Sn2GaFe5 (P4/mmm, tetragonal) | DFT-r2SCAN | density of electronic states g(E) within roughly 0.4 eV on either side of the Fermi level: 0.639 states/eV per atom | spin polarization P close to the Fermi level: -53.96 % | largest local magnetic moment (spin contribution): 2.931 μB
ordered Sn1.5Si2.5GeC3 (P3m1, trigonal), +0.8% (0001) biaxial strain | DFT-PBEsol | density of electronic states g(E) within roughly 0.4 eV on either side of the Fermi level: 0.135 states/eV per atom
SnTaTeS2Se (Cm, monoclinic) | DFT-HSE06 | density of electronic states g(E) within roughly 0.4 eV on either side of the Fermi level: 0.264 states/eV per atom
Al5Ga3N7P (P3m1, trigonal), +2.25% [1-100]/[0001] shear strain | DFT-HSE06 | density of electronic states g(E) within roughly 0.4 eV on either side of the Fermi level: 0.044 states/eV per atom
PtCo6Ge4 (P3m1, trigonal) | DFT-HSE06 | density of electronic states g(E) within roughly 0.4 eV on either side of the Fermi level: 0.259 states/eV per atom | spin polarization P close to the Fermi level: -8.62 % | largest local magnetic moment (spin contribution): 1.984 μB
In5GaN5As (P3m1) | DFT-PBEsol | density of electronic states g(E) within roughly 0.4 eV on either side of the Fermi level: 0.122 states/eV per atom
TaTiZr2S8 (P-3m1, trigonal) | MS0 | density of electronic states g(E) within roughly 0.4 eV on either side of the Fermi level: 0.277 states/eV per atom
GeSi4C7 (Amm2) | mBEEF | density of electronic states g(E) within roughly 0.4 eV on either side of the Fermi level: 0.195 states/eV per atom